Computed values

r²SCAN+rVV10, harmonic gives ThRhSb [F-43m] a highest phonon frequency calculated with r2SCAN of 168 cm^-1, a largest imaginary phonon frequency (r2SCAN, given as negative, 0 if none) of 0 cm^-1, a r2SCAN wavenumber of the lowest Γ-point optical phonon (negative when imaginary) of 121 cm^-1, a r2SCAN Sb-projected mean phonon frequency ⟨ω⟩ of 129 cm^-1, a single-axis r.m.s. atomic displacement √⟨u²⟩ of Sb at T = 0 K (r2SCAN meta-GGA) of 0.0345 angstrom and a ⟨F⟩_Sb (r²SCAN) of 127 N/m.

r²SCAN+rVV10, harmonic gives LiMgSb [F-43m] a highest phonon frequency calculated with r2SCAN of 358 cm^-1, a largest imaginary phonon frequency (r2SCAN, given as negative, 0 if none) of 0 cm^-1, a r2SCAN wavenumber of the lowest Γ-point optical phonon (negative when imaginary) of 222 cm^-1, a r2SCAN Sb-projected mean phonon frequency ⟨ω⟩ of 106 cm^-1, a single-axis r.m.s. atomic displacement √⟨u²⟩ of Sb at T = 0 K (r2SCAN meta-GGA) of 0.0397 angstrom and a ⟨F⟩_Sb (r²SCAN) of 100 N/m.

r²SCAN+rVV10, harmonic predicts that cubic lithium zinc antimonide (LiZnSb) [No. 216] has a highest phonon frequency calculated with r2SCAN of 337 cm^-1, a largest imaginary phonon frequency (r2SCAN, given as negative, 0 if none) of 0 cm^-1, a r2SCAN wavenumber of the lowest Γ-point optical phonon (negative when imaginary) of 155 cm^-1, a r2SCAN Sb-projected mean phonon frequency ⟨ω⟩ of 114 cm^-1 and a one-dimensional root-mean-square displacement of antimony at 298 K from dispersion-corrected r2SCAN of 0.101 angstrom.

r²SCAN+rVV10, harmonic gives YPdSb [F-43m] a highest phonon frequency calculated with r2SCAN of 191 cm^-1, a largest imaginary phonon frequency (r2SCAN, given as negative, 0 if none) of 0 cm^-1, a r2SCAN wavenumber of the lowest Γ-point optical phonon (negative when imaginary) of 146 cm^-1, a r2SCAN Sb-projected mean phonon frequency ⟨ω⟩ of 129 cm^-1, a single-axis r.m.s. atomic displacement √⟨u²⟩ of Sb at T = 0 K (r2SCAN meta-GGA) of 0.0345 angstrom and a ⟨F⟩_Sb (r²SCAN) of 128 N/m.